Q: What does B3PW91 give for In2GaAlSbAs2P (Cm) (remark: doubtful: it includes the strain energy of another functional's geometry)?
A: The excess enthalpy over a mechanical mixture of Cm In₂GaAlAs₃P and Cm In₂GaAlSb₃P is 20.75 meV per atom.